With r2SCAN, we obtain for InCd6Mg11Se6S12 (P1, No. 1) a shear modulus G of 16 GPa and a modulus of elasticity in tension of 45 GPa.

With r2SCAN, we obtain for La2BC (C2/m, No. 12) a shear modulus G of 17 GPa and a modulus of elasticity in tension of 44 GPa.

Calculations on Li2Rh2ZnAl2Si (P-4m2) with r2SCAN yield a shear modulus G of 53 GPa and a modulus of elasticity in tension of 140 GPa.

Calculations on Cr3In2O12 (P21/c, No. 14) with r2SCAN yield a shear modulus G of 21 GPa and a modulus of elasticity in tension of 49 GPa.

Calculations on S6O17 (P1, No. 1) with r2SCAN yield a shear modulus G of 5 GPa and a modulus of elasticity in tension of 13 GPa.

Calculations on Sc4HC2SbO (P63mc, No. 186) with r2SCAN yield a shear modulus G of 54 GPa and a modulus of elasticity in tension of 139 GPa.

With r2SCAN, we obtain for Ga2CdSiP4 (I-42m, No. 121) a shear modulus G of 50 GPa and a modulus of elasticity in tension of 126 GPa.

Calculations on WYSbO6 (P2/c, No. 13) with r2SCAN yield a shear modulus G of 18 GPa and a modulus of elasticity in tension of 49 GPa.

Calculations on TiIn2O5 (Pnma, No. 62) with r²SCAN+rVV10 yield a shear modulus G of 82 GPa and a modulus of elasticity in tension of 216 GPa.

With LDA, we obtain for Sc2AsP (R-3m) a shear modulus G of 64 GPa and a modulus of elasticity in tension of 161 GPa.

Calculations on Mo4Nb2Ti10N15 (I4/mmm, No. 139) with r2SCAN yield a shear modulus G of 181 GPa and a modulus of elasticity in tension of 456 GPa.

Calculations on Al2GaNb (I-4m2, No. 119) with r2SCAN yield a shear modulus G of 110 GPa and a modulus of elasticity in tension of 261 GPa.

With r2SCAN, we obtain for Zn2As2O7 (C2/c, No. 15) a shear modulus G of 38 GPa and a modulus of elasticity in tension of 96 GPa.

With r2SCAN, we obtain for La2Ir2In (P4/mbm) a shear modulus G of 30 GPa and a modulus of elasticity in tension of 81 GPa.

With r²SCAN+rVV10, we obtain for AlMgTe2I (I-42d, No. 122) a shear modulus G of 13 GPa and a modulus of elasticity in tension of 34 GPa.

Calculations on Ti9N7 (P-1, No. 2) with r2SCAN yield a shear modulus G of 138 GPa and a modulus of elasticity in tension of 347 GPa.

With r²SCAN+rVV10, we obtain for ordered Hg0.5Cd0.5Sn0.5Ge0.5As2 (I-4, No. 82) a shear modulus G of 25 GPa and a modulus of elasticity in tension of 65 GPa.

With r2SCAN, we obtain for Ti5C4N (R-3m, No. 166) a shear modulus G of 206 GPa and a modulus of elasticity in tension of 492 GPa.

Calculations on AgSrAs (F-43m, No. 216) with PBEsol yield a shear modulus G of 11 GPa and a modulus of elasticity in tension of 32 GPa.

With r2SCAN, we obtain for Al5Ga3Ge6SiAs9 (Cm, No. 8) a shear modulus G of 33 GPa and a modulus of elasticity in tension of 85 GPa.

Calculations on Sn3GeMo4O16 (Pm) with r2SCAN yield a shear modulus G of 14 GPa and a modulus of elasticity in tension of 32 GPa.

With r2SCAN, we obtain for SnZnAg2S4 (I-42m, No. 121) a shear modulus G of 18 GPa and a modulus of elasticity in tension of 49 GPa.

Calculations on Ga3Ni4Sb (Im-3m, No. 229) with r²SCAN+rVV10 yield a shear modulus G of 38 GPa and a modulus of elasticity in tension of 104 GPa.

Calculations on BeSiAs2 (P-4m2, No. 115) with r2SCAN yield a shear modulus G of 64 GPa and a modulus of elasticity in tension of 154 GPa.